DFT results

[B3LYP-D4/C-PCM with 12 explicit outer waters] aqueous [Zr(C5H7O2)2(H2O)4]²⁺, square antiprismatic, singlet, ligand bound by 4 carbonyl O; ligand, in any protonation state: acetylacetonate: mean bond length from Zr to the ligand's carbonyl O = 2.168 Å, mean bond length from Zr to water = 2.255 Å, number of hydrogen bonds donated to the outer waters = 8, number of hydrogen bonds accepted from the outer waters = 1